First-principles data

CoNi3Cu2 (P4mm), (110) surface, 5.2 Å film by DFT-HSE06 (remark: doubtful: the cells may be in different spin or electronic states, so their differences needn't come from the stated change) => net spin moment 0.8 μB per atom
Cs4RuO4 (001) (No. 87), 5.9 Å thick film by DFT-HSE06 (remark: not the ground state) => net spin moment 0.2 μB per atom
PrSF (100) (No. 129), 3.9 Å thick film by DFT-r2SCAN => net spin moment 0.7 μB per atom
MnCoPtAl (F-43m), (110) surface, 6.3 Å film by DFT-PBEsol => net spin moment 1.2 μB per atom